DFT results

## FeGd2SbO7 (Imma)
r2SCAN+U results
formation energy from the elements: -2.75 eV atom⁻¹

## Na2(H6TeO6)(SO4) (Cc)
r2SCAN meta-GGA results
dNN(H–O): 0.98 Å
dNN(S–O): 1.47 Å
dNN(Te–O): 1.90 Å
dNN(Na–O): 2.30 Å